{"formula": "gas-phase reaction SeCl(NH2) → SeCl + NH2", "xc": "PBE0-D3(BJ)", "remark": "not checked against measurements", "bond strength as the dissociation enthalpy at T = 298 K [kJ/mol]": 258.3, "reaction entropy at 298 K and 1 bar [J/(mol K)]": 145}
{"formula": "the gas-phase reaction InMe2(NEtMe) → InMe(NEtMe) + Me", "xc": "PBE0-D3(BJ)", "remark": "not checked against measurements", "bond strength as the dissociation enthalpy at T = 298 K [kJ/mol]": 256.5, "reaction entropy at 298 K and 1 bar [J/(mol K)]": 144}
{"formula": "gas-phase reaction RhBr2 → RhBr + Br", "xc": "r2SCAN-D4//PBE0-D3(BJ)", "remark": "not checked against measurements; spin-orbit coupling is treated only roughly; the program warned about an electronic state", "bond strength as the dissociation enthalpy at T = 298 K [kJ/mol]": 283.8}
{"formula": "gas-phase reaction Ta(NtBu)(OMe)3 → Ta(NtBu)(OMe)2 + OMe", "xc": "CCSD(T)//PBE0-D3(BJ)", "remark": "not checked against measurements", "bond strength as the dissociation enthalpy at T = 298 K [kJ/mol]": 478.1}
{"formula": "gas-phase reaction SnCl2(OiPr)2 → SnCl2(OiPr) + OiPr", "xc": "ωB97M(2)//PBE0-D3(BJ)", "remark": "not checked against measurements", "bond strength as the dissociation enthalpy at T = 298 K [kJ/mol]": 322.7}
{"formula": "gas-phase reaction Ti(MeCp)(OtBu)3 → Ti(MeCp)(OtBu)2 + OtBu", "xc": "PBE0-D3(BJ)", "remark": "not checked against measurements", "bond strength as the dissociation enthalpy at T = 298 K [kJ/mol]": 342.6, "reaction entropy at 298 K and 1 bar [J/(mol K)]": 213}
{"formula": "the gas-phase reaction Si(NHEt)(OMe)3 → Si(OMe)3 + NHEt", "xc": "ωB97M-V//PBE0-D3(BJ)", "remark": "not checked against measurements", "bond strength as the dissociation enthalpy at T = 298 K [kJ/mol]": 461.9, "ΔG_rxn at 298 K and 1 bar [kJ/mol]": 405, "ΔG_rxn at 500 K and 1 bar [kJ/mol]": 365, "ΔG_rxn at 700 K and 1 bar [kJ/mol]": 326}
{"formula": "gas-phase reaction SiMe(OMe)3 → Si(OMe)3 + Me", "xc": "PBE0-D3(BJ)", "bond strength as the dissociation enthalpy at T = 298 K [kJ/mol]": 393.2, "reaction entropy at 298 K and 1 bar [J/(mol K)]": 158}
{"formula": "the gas-phase reaction HfMe(OMe)3 → HfMe(OMe)2 + OMe", "xc": "ωB97M(2)//PBE0-D3(BJ)", "remark": "not checked against measurements", "bond strength as the dissociation enthalpy at T = 298 K [kJ/mol]": 513.8}